When an O atom (neighbours Ga at 1.85 Å (which has 4 O), Ga at 1.87 Å (4 O), Zn at 2.02 Å (4 O)) in amorphous InGaZnO4 with a low mass density of 5.53 g cm⁻³ (defect-free, quenched sample 2) is calculated with LAK ΔSCF on r²SCAN geometries (remark: not checked against measurements; a learned potential made the glass), the EB(O 1s) − ⟨EB(O 1s, defect-free film)⟩ is 0.41 eV.